DFT-HSE06 gives Si on Ga's site next to a vacancy of N in wurtzite GaN (P63mc) (net spin 0 μB at charge +2 and 1 μB at charge +1) (remark: the pair isn't bound at some charges; such values missed their lab check) a relaxation energy (charge +2, from the geometry of charge +1) of 0.66 eV, a Huang Rhys factor (charge +2, from the geometry of charge +1) of 22, an effective phonon energy (charge +2, along the +2/+1 configuration coordinate) of 26 meV, a relaxation energy (charge +1, from the geometry of charge +2) of 0.66 eV, a Huang Rhys factor (charge +1, from the geometry of charge +2) of 21 and an effective phonon energy (charge +1, along the +2/+1 configuration coordinate) of 27 meV.
LAK on r2SCAN geometries gives an In atom (bonded to 6 O; 2.89 Å from the defect) at interstitial H (charge +1; as a hydroxyl; nearest metals In at 2.4 Å, In at 2.8 Å, Zn at 2.8 Å, In at 2.8 Å and In at 2.9 Å) in amorphous In-Ga-Zn oxide (In:Ga:Zn = 3:1:1) (remark: such values missed their lab check, which had only other elements; a learned potential made the glass) a quadrupole coupling C_Q of ¹¹⁵In of 162 MHz.
ωB97X-D3(BJ) predicts that the gas-phase oxidative addition Ir(C2H4)Cp + HI → IrH(C2H4)CpI has a I-H distance (broken bond, in the product) of 2.77 Å, a I-H Mayer bond order (broken bond, in the product) of 0.04, a Ir-I distance (new bond in the product) of 2.62 Å, a Ir-I Mayer bond order (new bond in the product) of 0.81, a Ir-H distance (new bond in the product) of 1.57 Å and a Ir-H Mayer bond order (new bond in the product) of 0.83.
r2SCAN+rVV10 gives a free-standing (110) film of 7 cation layers cut from rock salt (Fm-3m) ZnO (bare) (remark: not checked against measurements; it may have no barrier to the lower form; only metastable; the k-mesh can miss a band edge) an ionisation energy (mean of both faces) of 5.18 eV, an electron affinity (mean of both faces) of 4.84 eV and a calculated band gap (counting any surface states) of 0.3 eV.
B2GP-PLYP-D3(BJ)//ωB97X-D3(BJ) gives the gas-phase ion-pair formation e⁻ + H3PO4 → HOPO2OH⁻ + H⁺ + e⁻ (parent molecule: phosphoric acid) (remark: not checked against measurements) a thermochemical threshold energy at 0 K of 14.13 eV.
rev-vdW-DF2 predicts that atomic H adsorbed on Si-terminated C54-TiSi2(111) precovered with 7.3 Cl per nm² (simulation cell of 1.36 nm² in the surface plane) (remark: this method missed its lab check on clean surfaces; the surface itself rearranges; the layer has a lower arrangement that the search missed; may include a further rebuilding of the surface) has a formation energy (against H2(g)) of -0.34 eV and a change in adsorption energy from the clean surface (positive if weaker) of -0.08 eV.
ωB97M-V/SMD//B3LYP-D4 gives the first transition state in the aqueous oxidation of the Si-Ge bond of SiH(GeH3)2-GeH3 (a cluster model of SiGe) by HO2⁻ (3 further explicit waters, etchant at 1 mol/L, multistep oxidation; at this point: Si-O forms) a Si-Ge Wiberg bond order (bond to the leaving group) of 0.97, an intrinsic atomic orbital charge on the central Si of 0.24 e, an intrinsic atomic orbital charge on the leaving Ge of 0.23 e and a Si-O Wiberg bond order (forming bond) of 0.17.
ωB97M-V//r2SCAN+rVV10 gives the etch step CH2F2(g) → CH2F (on 1 O and 1 Ti) + F (on 1 Ti) (CH2F2 breaking its C-F bond) on (110)-oriented rutile TiO₂ with a bare surface (lateral cell area of 1.15 nm²) (remark: not checked against measurements; sensitive to the slab's thickness) an activation barrier (from the adsorbed state) of 1.68 eV, a transition-state energy (relative to the separated reactants) of 0.87 eV, a reverse barrier of 2.90 eV and an overall barrier (largest rise from any state to a later one) of 1.68 eV.
HSE06 on r2SCAN+rVV10 geometries gives wurtzite AlN with Mg on 12.5% of the cation sites and Sn on 12.5% of the cation sites (stress-free, one quasi-random Al36Mg6Sn6N48 cell) (remark: this method missed its lab check) a calculated band gap (counting any defect levels) of 2.9 eV.
DFT-HSE06 predicts that a Ru atom occupying an In lattice site in indium monophosphide (InP) (remark: a charge may not be stable) has a lowest stable charge of -1 e.
r2SCAN-D4/SMD//B3LYP-D4 gives the oxidative attack of HO₂⁻ on the Si–Si bond of the Si(SiH₃)₂(OH)–SiH₃ cluster model of Si in water (microsolvated by 6 additional H2O, c(etchant) = 1 mol/L, oxidation in multiple steps) (remark: this method missed its lab check) a Gibbs energy barrier at 25 °C (largest rise from the reactants or any minimum reached first) of 39.0 kJ/mol and a log10 of the Eyring rate per bond in s⁻¹ (25 °C, 1 mol/L of etchant) of 6.0.
RPBE//r2SCAN+rVV10 gives the reaction SiH2(g) + H* → SiH3* (insertion in a surface bond) at a surface Si atom at a step's edge on H-covered 4H-SiC(000-1) with bilayer steps (2.62 nm² cell) (remark: not checked against measurements; a structure isn't fully relaxed) a transition-state energy (relative to the separated reactants) of -0.40 eV.
scalar-relativistic CCSD(T) gives a neutral I atom interacting with a neutral Re atom in vacuum (lowest-energy state found, with respect to the isolated atoms) (remark: not checked against measurements; lacks spin-orbit coupling, which matters here) an interaction energy (2 Å apart) of 2.545 eV and an interaction energy (2.2 Å apart) of -0.557 eV.
r2SCAN+rVV10 on rescaled rev-vdW-DF2 geometries gives W_Si defect 2.3 Å beneath the Mo/Si-terminated tetragonal MoSi₂(110) surface (remark: the same calculation in rev-vdW-DF2 missed its lab check on pure metals) a substitution energy (W taken from solid W, Si returned to solid Si) of 2.71 eV and a segregation energy (from the like site 4.5 Å deep, negative if this site is favored) of -0.79 eV.
PBEsol on HSE06 geometries gives N on O's site next to N on O's site in monoclinic HfO2 (P21/c) (charge +2, spin 1, on the O site with 3 Hf at a mean 2.08 Å and the O site with 3 Hf at a mean 2.08 Å, about C1 symmetry, nucleus: O with 3 Hf at 2.06 to 2.11 Å, 2.66 Å from the atom with the most spin, mean of 2 alike) an isotropic ¹⁷O hyperfine coupling a of -3.92 MHz, an axial ¹⁷O hyperfine coupling b (A∥ = a + 2b) of -2.56 MHz, a quadrupole coupling eQVzz/h of ¹⁷O of -0.66 MHz and a net spin on the atom (in its Voronoi cell) of 0.031 electrons.
rev-vdW-DF2 gives the formation of Ta* and cyclo[CCHCHCHCH]* from Ta(cyclo[CCHCHCHCH])* on the Al₃Ta(110) surface terminated by Al atoms (remark: this method missed its lab check; only an estimate, as no saddle converged) an activation barrier from the adsorbed reactant of 2.57 eV.
DFT-HSE06 gives wurtzite-type Ga₀.₇₅Sc₀.₂₅N with charge-balanced vacancy concentrations of 4.17% on the cation sublattice and 4.17% on the N sublattice (stress-free, Ga₃₄Sc₁₂N₄₆ SQS supercell, one configuration) (remark: the same calculation in r2SCAN+rVV10 missed its lab check) an optical permittivity perpendicular to c of 5.36 and an optical permittivity along c of 5.40.
ωB97M-V//ωB97X-D3(BJ) gives the gas-phase dissociation C2H5Cl⁻ (in loosely held pieces) → C2H5 + Cl⁻ (parent molecule: chloroethane) (remark: not checked against measurements) a dissociation energy at 0 K of 0.19 eV.
a mean-field microkinetic model on RPBE//rev-vdW-DF2 (worse than guessing on published processes) predicts that AB-type Ir-on-Ir(111) thermal ALD (A = Ir(acac)3, B = N₂H₄) (doses: 10 Pa for 2 s then 100 Pa for 10 s, with 5 s purges, acac: acetylacetonate) (remark: this model missed its lab check; the model has no sink for the precursor's carbon, so any that stays limits growth; no growth of Ir; that may be false, as this functional puts deposition too far uphill) has a net Ir growth per cycle (100 °C) of 0.00 atoms/nm², a net Ir growth per cycle (200 °C) of 0.00 atoms/nm², a net Ir growth per cycle (300 °C) of 0.00 atoms/nm² and a net Ir growth per cycle (400 °C) of 0.00 atoms/nm².
ωB97M-V without VV10//ωB97X-D3(BJ) gives gaseous GaH3(AsH3) (name: (arsine)trihydridogallium) a dipole moment of 3.45 D.
RPBE + transition-state theory with r2SCAN vibrations predicts that substitutional Mo on the Si sublattice paired with a single Si vacancy in pentamolybdenum trisilicide (Mo₅Si₃) (I4/mcm) (remark: the same calculation in r2SCAN missed its lab check on diffusion in compounds) has a log10 of the defect's own diffusion coefficient in cm²/s at 300 °C (along c) of -32.2.
HSE06 on r2SCAN+rVV10 geometries gives tetragonal (P42/nmc) HfO2 with Si on 12.5% of the cation sites (stress-free, one quasi-random Hf28Si4O64 cell) (remark: the same calculation in r2SCAN+rVV10 missed its lab check; the monoclinic phase is strongly distorted; the tetragonal cell is distorted, and is tetragonal only on average) an energy relative to the monoclinic phase of 36.6 meV per formula unit.
r2SCAN ΔSCF predicts that the F-vacancy pair (F_O–V_Sn) in tetragonal rutile tin(IV) oxide (charge -3, atom: F with 2 Sn at 2.04 to 2.08 Å, part of the defect) (remark: such values missed their lab check, which had only other elements) has a core-level F 1s binding-energy shift (relative to F on O's site at charge +1) of -2.27 eV, an initial-state part of the F 1s shift (relative to F on O's site at charge +1) of -2.49 eV and a final-state (screening) part of the F 1s shift (relative to F on O's site at charge +1) of 0.22 eV.
LAK with a full core hole on r2SCAN geometries gives an O atom (neighbours Ga at 1.87 Å (which has 4 O), Zn at 1.99 Å (4 O), In at 2.04 Å (5 O)) in amorphous InGaZnO₄ cooled from the melt at 3 K/ps (defect-free, melt-quenched sample 2, broadened by 1 eV, energy scale aligned to the experimental peak of ZnO) (remark: not checked against measurements; a learned potential made the glass) a peak cross-section of the O K-edge absorption (1st of 2 peaks) of 1.00 Mb and a peak cross-section of the O K-edge absorption (2nd of 2 peaks) of 0.41 Mb.